ordered In0.5Ga0.5As0.5P0.5 (I212121), donors: 5, acceptors: 5, bias: 0.3 / Kwant, on bands from HSE06 with spin-orbit coupling / tunnelling current at a reverse bias of 0.3 V 4.9 log₁₀ of A/cm² / tunnelling resistance at zero bias -4.8 log₁₀ of Ω cm² / peak forward tunnelling current 3.4 log₁₀ of A/cm²
Mg2InSbSe2 (Imm2), donors: 5, acceptors: 5, bias: 0.3 / Kwant, on bands from HSE06 with spin-orbit coupling / tunnelling current at a reverse bias of 0.3 V 3.6 log₁₀ of A/cm² / tunnelling resistance at zero bias -2.8 log₁₀ of Ω cm² / peak forward tunnelling current 0.9 log₁₀ of A/cm²
Ag3CuZnBeSi2Se7S (P1), donors: 10, acceptors: 10, bias: 0.3 / Kwant, on bands from HSE06 with spin-orbit coupling / tunnelling current at a reverse bias of 0.3 V 3.1 log₁₀ of A/cm² / tunnelling resistance at zero bias -2.9 log₁₀ of Ω cm² / peak forward tunnelling current 1.4 log₁₀ of A/cm²
chalcopyrite BeSnAs2 / Kwant, on bands from HSE06 with spin-orbit coupling (remark: for an indirect gap, without phonons) / tunnelling current at a reverse bias of 0.3 V 1.5 log₁₀ of A/cm²
ZnAlSbSe (Pmn21), donors: 5, acceptors: 5, bias: 0.3 / Kwant, on bands from HSE06 with spin-orbit coupling / tunnelling current at a reverse bias of 0.3 V 3.9 log₁₀ of A/cm² / tunnelling resistance at zero bias -3.5 log₁₀ of Ω cm² / peak forward tunnelling current 1.8 log₁₀ of A/cm²